With DFT-r2SCAN, we obtain for cubic BiAu4Y (space group F-43m, cubic) an Au–Au nearest-neighbor distance of 2.81 Å, a dNN(Au–Bi) of 3.31 Å and a dNN(Y–Au) of 3.31 Å. With DFT-r2SCAN, we obtain for tetragonal PdTaTi (space group P4/nmm, tetragonal) a dNN(Ti–Pd) of 2.75 Å and a Ta–Ta nearest-neighbor distance of 2.86 Å.